HSE06 run on Zn-doped tetragonal (P42/nmc) ZrO2 with Zn on 3.12% of cation sites and compensating vacancies on 1.56% of O sites, stress-free, one quasi-random Zr31ZnO63 cell (remark: not checked against measurements) finished: theoretical band gap (counting any defect levels) = 5.6 eV
HSE06 on r2SCAN+rVV10 geometries run on Pca2₁ Hf0.5Zr0.5O2 with 6.25% Fe on cation sites, compensated by vacancies on 1.56% of O sites, stress-free, one quasi-random Hf15Zr15Fe2O63 cell, lowest unconstrained path found for polarization reversal in 32 formula units finished: theoretical band gap (at the transition state) = 4.0 eV
r2SCAN+rVV10 run on Pca2₁ ZrO2 with 18.8% Gd on cation sites, compensated by vacancies on 4.69% of O sites, stress-free, one quasi-random Zr26Gd6O61 cell (remark: not checked against measurements; the polar phase is strongly distorted; a more distorted form of the stress-free polar phase is lower; 4f levels left out) finished: theoretical band gap (counting any defect levels) = 3.9 eV
HSE06 on r2SCAN+rVV10 geometries run on GaN (wurtzite), La content 8.33% of cation sites, (0001) film at +1% biaxial strain, one quasi-random Ga44La4N48 cell, lowest unconstrained path found for polarization reversal in 48 formula units finished: theoretical band gap (at the transition state) = 2.6 eV
HSE06 on r2SCAN+rVV10 geometries run on antipolar orthorhombic Pbca ZrO2 with a gadolinium cation fraction of 6.25% and a compensating oxygen-vacancy concentration of 1.56% of O sites, clamped to the polar phase's (001) plane at -2% biaxial strain, in its own lowest orientation, one quasi-random Zr30Gd2O63 cell (remark: not checked against measurements; 4f levels left out) finished: theoretical band gap (counting any defect levels) = 5.0 eV
HSE06 on r2SCAN+rVV10 geometries run on Pca2₁ ZrO2 with 3.12% Mg on cation sites, compensated by vacancies on 1.56% of O sites, (001) film at -3% biaxial strain, one quasi-random Zr31MgO63 cell, uniform polarization reversal through the tetragonal structure finished: theoretical band gap (at the transition state) = 5.3 eV
HSE06 on r2SCAN+rVV10 geometries run on Cd-doped tetragonal (P42/nmc) Hf0.5Zr0.5O2 with Cd on 3.12% of cation sites and compensating vacancies on 1.56% of O sites, stress-free, one quasi-random Zr16Hf15CdO63 cell (remark: not checked against measurements) finished: theoretical band gap (counting any defect levels) = 5.2 eV
HSE06 on r2SCAN+rVV10 geometries run on anatase TiO2 co-doped with 2 La substituting for Ti and 2 interstitial Li per 8 formula units, lowest arrangement found, stress-free, space group P-1 (remark: not checked against measurements; the anatase cell is partly reconstructed) finished: theoretical band gap = 3.6 eV
r2SCAN+rVV10 run on 180° domain wall parallel to (11-20) in AlP (wurtzite, P6_3mc), the armchair inversion boundary, at -3% biaxial strain across the polar axis (remark: not checked against measurements; small changes of the gap are unreliable) finished: theoretical band gap (of a single domain, on the supercell's k-mesh) = 2.0 eV, theoretical band gap (with the walls, on the supercell's k-mesh) = 2.1 eV, valence band edge relative to a single domain's = -0.04 eV, conduction band edge relative to a single domain's = 0.04 eV
HSE06 on r2SCAN+rVV10 geometries run on HfO2, polar orthorhombic phase (Pca21), (001) film at -3% biaxial strain, uniform polarization reversal through the tetragonal structure finished: theoretical band gap (at the transition state) = 6.2 eV
r2SCAN+rVV10 run on Ba-substituted m-phase Hf0.5Zr0.5O2 (P21/c) with a Ba cation fraction of 3.12% and a compensating O-vacancy fraction of 1.56%, clamped to the polar phase's (001) plane at -1% biaxial strain, in its own lowest orientation, one quasi-random Zr16Hf15BaO63 cell (remark: not checked against measurements) finished: theoretical band gap (counting any defect levels) = 4.3 eV
LDA run on Sn-doped antipolar orthorhombic Pbca HfO2 with 25% of the cation sites occupied by Sn, stress-free, one quasi-random Hf24Sn8O64 cell (remark: not checked against measurements) finished: theoretical band gap (counting any defect levels) = 3.3 eV
LDA run on Ca-Si co-doped wurtzite AlN with 8.33% Ca and 8.33% Si on the cation sites, stress-free, one quasi-random Al40Ca4Si4N48 cell (remark: the same calculation in HSE06 missed its lab check) finished: theoretical band gap (counting any defect levels) = 3.2 eV
LDA run on tetragonal (P42/nmc) HfO2 with Mo on 6.25% of the cation sites and compensating vacancies on 3.12% of the cation sites, stress-free, one quasi-random Hf29Mo2O64 cell (remark: not checked against measurements; the tetragonal cell is distorted, and is tetragonal only on average) finished: theoretical band gap (counting any defect levels) = 2.0 eV
r2SCAN+rVV10 run on bilayer WSSe with the Se–Se interface (S–W–Se/Se–W–S) and AbA BcB stacking, sites lettered from the bottom, anions in capitals (remark: not checked against measurements) finished: theoretical band gap = 1.6 eV
HSE06 on r2SCAN+rVV10 geometries run on wurtzite ZnO with Li on 8.33% of the cation sites and Ga on 8.33% of the cation sites, stress-free, one quasi-random Zn40Li4Ga4O48 cell, lowest unconstrained path found for polarization reversal in 48 formula units finished: theoretical band gap (at the transition state) = 2.5 eV
HSE06 on r2SCAN+rVV10 geometries run on polar o-HfO2 co-doped on the cation sublattice with Y (6.25%) and Nb (6.25%), stress-free, one quasi-random Hf28Y2Nb2O64 cell, uniform polarization reversal with oxygen crossing the cation planes, through Pbcm finished: theoretical band gap (at the transition state) = 4.7 eV
HSE06 on r2SCAN+rVV10 geometries run on antipolar orthorhombic (Pbca) Hf0.5Zr0.5O2 co-doped with 12.5 cat.% La and 12.5 cat.% Ta, stress-free, one quasi-random Hf12Zr12La4Ta4O64 cell (remark: not checked against measurements) finished: theoretical band gap (counting any defect levels) = 4.8 eV
HSE06 on r2SCAN+rVV10 geometries run on Hf0.5Zr0.5O2 in the tetragonal P42/nmc phase, clamped to the polar phase's (111) plane at -1% biaxial strain, in its own lowest orientation, one quasi-random Hf16Zr16O64 cell (remark: not checked against measurements) finished: theoretical band gap = 5.9 eV
r2SCAN+rVV10 run on antipolar orthorhombic (Pbca) HfO2 co-doped with 6.25 cat.% Sc and 6.25 cat.% Nb, stress-free, one quasi-random Hf28Sc2Nb2O64 cell (remark: not checked against measurements) finished: theoretical band gap (counting any defect levels) = 3.6 eV
HSE06 on r2SCAN+rVV10 geometries run on sphalerite-structure Al0.83Sc0.17N:Ga (50 at.% of cations), stress-free, one quasi-random Ga24Al16Sc8N48 cell (remark: this method missed its lab check) finished: theoretical band gap (counting any defect levels) = 4.2 eV
HSE06 on r2SCAN+rVV10 geometries run on Y-doped layered hexagonal GaN (33.3% of cation sites, layers held flat), clamped to the wurtzite phase's (0001) plane at -1% biaxial strain, one quasi-random Ga32Y16N48 cell (remark: this method missed its lab check) finished: theoretical band gap (counting any defect levels) = 2.7 eV
r2SCAN+rVV10 run on tetragonal P42/nmc HfO2 co-doped with La on 6.25% of cation sites and F on 3.12% of anion sites, stress-free, one quasi-random Hf30La2O62F2 cell (remark: not checked against measurements; the tetragonal cell is distorted, and is tetragonal only on average) finished: theoretical band gap (counting any defect levels) = 5.1 eV
HSE06 on r2SCAN+rVV10 geometries run on HfO2 in the polar orthorhombic Pca2_1 structure with Y replacing 12.5% and Si replacing 6.25% of the cations, charge-balanced by vacancies on 3.12% of the O sites, stress-free, one quasi-random Hf26Y4Si2O62 cell (remark: not checked against measurements; the polar phase is strongly distorted) finished: theoretical band gap (counting any defect levels) = 5.5 eV